First-principles data

Calculations on Nb2Ta2CN2 (Imm2) with PBEsol yield a lowest zone-center optical phonon frequency (negative if imaginary) of 115.7 cm-1, a λ_e-ph of 0.755 and an average distance an electron travels between collisions at room temperature of 3.594 nm.
With PET-OMat-S (machine-learned potential), we obtain for vuorelainenite (MnV₂O₄) (on the lattice of ZnV2O4) a lowest zone-center optical phonon frequency (negative if imaginary) of 160.5 cm-1.
With HISS, we obtain for CaNi₃ZnAl (P2/m) a lowest zone-center optical phonon frequency (negative if imaginary) of 105.6 cm-1.
Calculations on antimony sulfochloride (P3m1) with PET-MAD-S 1.6+D3(BJ) (machine-learned potential) yield a lowest zone-center optical phonon frequency (negative if imaginary) of 90.61 cm-1.
With PET-OMat-S (machine-learned potential), we obtain for Ti₆GaSb (Pm3̄) a lowest zone-center optical phonon frequency (negative if imaginary) of 101.8 cm-1.
With r2SCAN, we obtain for SrLaIr₄Ge₄ (Cmmm) a lowest zone-center optical phonon frequency (negative if imaginary) of 74.11 cm-1.
Calculations on PtAl₇ (P1̄) with PET-OMAD-S (machine-learned potential) yield a lowest zone-center optical phonon frequency (negative if imaginary) of 75.88 cm-1.
Calculations on AgInTe2 (I-42d) (-0.8% biaxial strain in the (100) plane) with MACE-MPA-0 (machine-learned potential) yield a lowest zone-center optical phonon frequency (negative if imaginary) of 28.07 cm-1.
Calculations on Sr₂CaIn₃Bi₆ (C2/m) (+3% shear strain between [001] and [010]) with PET-OMat-S (machine-learned potential) yield a lowest zone-center optical phonon frequency (negative if imaginary) of 18.06 cm-1.
With HSE06, we obtain for TiMoNi₂Zn₂ (P3̄m1) a lowest zone-center optical phonon frequency (negative if imaginary) of 99.78 cm-1.
Calculations on Ag₂PtCuAl₂ (C2) with PBEsol yield a lowest zone-center optical phonon frequency (negative if imaginary) of 58.40 cm-1.
Calculations on WRh (Pmma) (-1.2% biaxial strain in the (010) plane) with HSE06 yield a lowest zone-center optical phonon frequency (negative if imaginary) of 29.07 cm-1.
With r2SCAN, we obtain for L12 AlCu3 (Pm-3m) (at 3 GPa) a lowest zone-center optical phonon frequency (negative if imaginary) of 173.3 cm-1.
With r2SCAN, we obtain for Cu3Mn (R-3m) (remark: not the ground state) a lowest zone-center optical phonon frequency (negative if imaginary) of -33.75 cm-1.
With PBEsol, we obtain for B₂NP (P4̄m2) (+2.4% biaxial strain in the (001) plane) a lowest zone-center optical phonon frequency (negative if imaginary) of 396.5 cm-1, a lattice thermal conductivity at room temperature, averaged over x, y and z of 58.24 W/(m K), a 300 K lattice thermal conductivity (LTC) transverse to the c axis of 58.63 W/(m K) and a κ_l,avg (300 K, no isotope scattering) of 60.73 W/(m K).
With r2SCAN, we obtain for AuAlS₂ (I4/mcm) a lowest zone-center optical phonon frequency (negative if imaginary) of -234.8 cm-1.
Calculations on ScGaAlN₃ (Imm2) with PBEsol yield a lowest zone-center optical phonon frequency (negative if imaginary) of 159.7 cm-1, an average ε_∞ of 7.922 and a directionally averaged long-wavelength refractive index of 2.814.
With PBEsol, we obtain for Ca6S5Se (C2/m) (-1% uniaxial strain along [100]) a lowest zone-center optical phonon frequency (negative if imaginary) of 126.3 cm-1, an average ε_∞ of 5.332 and a directionally averaged long-wavelength refractive index of 2.309.
Calculations on SrCrF6 (R-3m) with MACE-MPA-0 (machine-learned potential) yield a lowest zone-center optical phonon frequency (negative if imaginary) of 47.04 cm-1.
Calculations on beryllium telluride (P3̄m1) with r²SCAN+D3(BJ) yield a lowest zone-center optical phonon frequency (negative if imaginary) of 44.25 cm-1, a lattice thermal conductivity at room temperature, averaged over x, y and z of 20.83 W/(m K), a 300 K lattice thermal conductivity (LTC) transverse to the c axis of 30.10 W/(m K), a c-axis phonon thermal conductivity κ_ph at room temperature of 2.308 W/(m K) and a κ_l,avg (300 K, no isotope scattering) of 22.63 W/(m K).
Calculations on Zr₂TiCu (P4/mmm) (+1% biaxial strain in the (100) plane) with SevenNet-0 (machine-learned potential) yield a lowest zone-center optical phonon frequency (negative if imaginary) of 94.26 cm-1.
With r2SCAN, we obtain for stannite CuZn₂InS₄ (I4̄2m) (+2.4% uniaxial strain along [110], other dimensions held) a lowest zone-center optical phonon frequency (negative if imaginary) of 82.54 cm-1.
With PET-MAD-S 1.6 (machine-learned potential), we obtain for Sc₂Pd₂ZnAu (Amm2) a lowest zone-center optical phonon frequency (negative if imaginary) of 16.55 cm-1.
With PBEsol, we obtain for V2W3C5 (Amm2) a lowest zone-center optical phonon frequency (negative if imaginary) of 147.0 cm-1, a λ_e-ph of 0.546 and an average distance an electron travels between collisions at room temperature of 3.815 nm.